r²SCAN run on HfGe2 (Cmcm), at 300 K finished: median speed (heat carriers along the best direction) = 1.9 km/s, median lifetime (heat carriers along the best direction) = 11 ps
r2SCAN+rVV10 run on RbAgTe (P6_3/mmc, #194), at T = 300 K finished: median speed (heat carriers along the worst direction) = 1.1 km/s, median lifetime (heat carriers along the worst direction) = 12 ps
r2SCAN+rVV10 run on PSe (P21/c), at 300 K finished: median speed (heat carriers along the worst direction) = 0.85 km/s, median lifetime (heat carriers along the worst direction) = 12 ps
r2SCAN+rVV10 run on InP2S6 (R3), at 600 K finished: median speed (heat carriers along the worst direction) = 1.6 km/s, median lifetime (heat carriers along the worst direction) = 12 ps